Computed values

Within HSE06 (relaxed in HSE06), N_O in a-InGaZnO4 (remark: a learned potential made the glass; not checked against measurements, and a related check on crystals missed) is found to have a standard deviation over sites of the effective correlation energy U of 0.52 eV.